Computed values

| compound | case | method | remark | molecular adsorption energy (negative if bound) [eV] |
|---|---|---|---|---|
| amorphous SiO2 with 4.1 OH per nm² | (benzene)(1,3-cyclohexadiene)ruthenium adsorbed on a full inhibitor layer of bis(dimethylamino)dimethylsilane (bound by SiMe2(NMe2)2 + H* → SiC4H12N* + C2H7N; 2.1 per nm²), less one molecule per cell,, 1.45 nm² cell | optB88-vdW//r2SCAN+rVV10 | not checked against measurements; one patch of a glass that a learned potential made; the reference layer relaxed to a lower form; the slab has a lower form | -1.09 |